First-principles data

At the HSE level, ZrTiO4 (zirconium titanate) (Pmma, #51) (superlattice period 2 + 2) shows an average distance from Zr to its 6 nearest neighbors of 2.078 Å.